Formula, Symmetry, Functional, Result, experiment
PtNiZr₂, Amm2, r²SCAN, density 10.07 g/cm³; energy above competing phases 14 meV/atom; cohesive energy 6.25 eV/atom; states at Fermi level 0.46 per eV per atom, -
FeRhIr, P4mm, r²SCAN, formation energy -0.10 eV/atom, -
Rb₃BO₃ (rubidium orthoborate), P1̄, GGA-PBE, density 3.35 g/cm³; energy above competing phases 8 meV/atom; cohesive energy 4.40 eV/atom, -
AlNi₂KO₆, P6₃/mcm, r²SCAN+rVV10, volume 12.8 Å³/atom, -
TcZr₄B₂As, Amm2, r²SCAN, calculated band gap 0.00 eV, -
VOCl₂ (vanadium oxide dichloride), Imm2, r²SCAN+rVV10, density 3.09 g/cm³; energy above competing phases -50 meV/atom; cohesive energy 4.59 eV/atom, "VOCl2 (Immm): density = 2.88 g/cm³ (293 K, pycnometry)"
SnTlLi, F4̄3m, r²SCAN, volume 26.9 Å³/atom, -
HgLa₂Na₂O₅, R3̄m, r²SCAN, formation energy -2.40 eV/atom, -
SiI₂ClF₅, Cm, r²SCAN+D4, formation energy -2.05 eV/atom, -
Ru₇Mg₄As₆, Im3̄m, GGA-PBE, largest atomic moment 0.27 μB; magnetisation 0.08 T; size of the spin polarisation at Fermi level 72 %; lead of parallel spins over the best other order 7 meV per magnetic atom, -
K2TcF6, P-3m1, GGA-PBE, magnetisation μ0M in PBE 0.00 T, -
Cs2Pt3Te2O12, P-1, r²SCAN, volume 18.8 Å³/atom, -